Simulation summary

- Zr6PtBi2 (space group P-62m), (0001)-oriented surface: r²SCAN adsorption energy of whole H2S in r2SCAN -1.04 eV
- CuMnGaS3 (space group Cm), (010)-oriented surface: band alignment (HSE06, as a correction to r2SCAN+rVV10) limiting barrier from InP by HSE06 0.28 eV, barrier for holes from InP by HSE06 at the most stable face 0.28 eV, barrier for electrons from InP by HSE06 at the most stable face 0.39 eV
- In2BiSe (space group I41/amd): r2SCAN+rVV10 shear modulus 26 GPa, Young's modulus 67 GPa
- La2MgRuO6 (space group R-3), Ar interstitial: r²SCAN binding energy of one added Ar atom -6.33 eV, volume that one added Ar atom takes up 30.7 Å³, change of the cell's net moment with one Ar atom added 0.00 μB
- KBaAsO4 (space group Pnma): r²SCAN shear modulus 21 GPa, Young's modulus 55 GPa
- TaAl2 (space group Pnma), (210)-oriented surface: r²SCAN work function 4.52 eV
- Cu3NbSe2S2 (space group Cmm2): HSE06+D3 energy of formation -0.58 eV/atom
- Gd2NiPtO6 (space group P21/c), (100)-oriented surface: r²SCAN surface energy 1.64 J/m2
- La2PI2 (space group P-3m1): r2SCAN+rVV10 bulk modulus 28 GPa
- Y2Fe2Si2B (space group Cm): r²SCAN volume 16.9 Å³/atom
- Y5SbTe4 (space group I4/m): r2SCAN+rVV10 density 6.15 g/cm³, energy above competing phases 15 meV/atom, cohesive energy 5.00 eV/atom, states at Fermi level 0.54 per eV per atom
- Cu2GaBSe4 (space group I-4): r2SCAN, without spin-orbit coupling, over all directions mean electron mass 0.15 m_e
- Ba3Zn4 (space group Cmcm), (010)-oriented surface: RPBE (remark: relaxed again to a volume 9% larger than its try's) adsorption energy of C by RPBE 2.79 eV
- V4Ge2C (space group Pbam): r²SCAN net moment 0.00 μB/atom
- TmYO2(O2) (space group Cm): r²SCAN (remark: 4f levels left out) theoretical band gap 4.46 eV
- CuMg2InS4 (space group Pmn21): HSE06 theoretical least direct gap 2.50 eV, density 3.33 g/cm³, energy above competing phases 16 meV/atom
- Ag4AlIr3(SO4)8 (space group C2/m): HSE06 net moment 0.00 μB/atom
- Sc2WC2 (space group C2/c), (131)-oriented surface: r²SCAN work function 3.52 eV
- DyCu2Si2 (space group I4/mmm): r²SCAN bulk modulus 127 GPa
- TaNbO4 (space group C2/m): HSE06 theoretical least direct gap 1.23 eV, theoretical band gap with spin-orbit coupling 0.93 eV, density 6.94 g/cm³, energy above competing phases 60 meV/atom
- AuSc7B24O48 (space group C2): r²SCAN volume 11.2 Å³/atom
- Cd7Al8SnSb8Te8 (space group P1), (011)-oriented surface: r²SCAN (remark: may be polar) surface energy 0.46 J/m2
- Ca7Pd8SnTe8O48 (space group P-1): r2SCANh largest atomic moment 0.57 μB, magnetisation 0.00 T
- Sr7Mn4InSb4O24 (space group P1): HSE06 energy of formation -2.16 eV/atom
- SrZrO3 (space group Cmcm): a search for surface states (r2SCAN) (remark: may differ on a face or cut of like energy; the crystal distorts in a learned potential) theoretical reach of filled surface states into the gap 0.65 eV
- Bi3TaO7 (space group C2221), neutral O vacancy: r²SCAN change of the net moment by a vacancy 0.00 μB
- Sr24Hf3MoO32 (space group P4/mmm): r²SCAN bulk modulus 94 GPa
- Y6MgFe2 (space group Immm), (100) surface: r²SCAN work function 2.94 eV
- CuAlTeS (space group Cc): r2SCAN+rVV10 theoretical band gap 1.81 eV
- Sr3B2S6 (space group C2/c): r2SCAN+rVV10 net moment 0.00 μB/atom
- Bi2O2Te (space group I4/mmm), (112)-oriented surface: band alignment in G0W0 (on r2SCAN's bands) ionisation energy by G0W0 5.01 eV, electron affinity by G0W0 at the most stable face 4.51 eV
- VNi12Ge3 (space group P4/mmm): r²SCAN density 9.20 g/cm³, energy above competing phases 1 meV/atom, cohesive energy 4.75 eV/atom, states at Fermi level 0.29 per eV per atom